- CaCrH5 (Pnma, orthorhombic): r2SCAN average atomic basin volume of calcium from Bader analysis 13.0 Å³, average atomic basin volume of chromium from Bader analysis 10.2 Å³, average atomic basin volume of hydrogen from Bader analysis 7.8 Å³
- BaPd2Au (R-3m): r2SCAN average atomic basin volume of barium from Bader analysis 28.0 Å³, average atomic basin volume of palladium from Bader analysis 22.1 Å³, average atomic basin volume of gold from Bader analysis 26.6 Å³
- Bi2MnRuO8 (Cmmm): r2SCAN+U average atomic basin volume of bismuth from Bader analysis 13.9 Å³, average atomic basin volume of manganese from Bader analysis 8.8 Å³, average atomic basin volume of ruthenium from Bader analysis 10.8 Å³, average atomic basin volume of oxygen from Bader analysis 12.8 Å³
- Mg14GaBi (P-6m2, hexagonal): r2SCAN average atomic basin volume of magnesium from Bader analysis 13.4 Å³, average atomic basin volume of gallium from Bader analysis 47.2 Å³, average atomic basin volume of bismuth from Bader analysis 52.2 Å³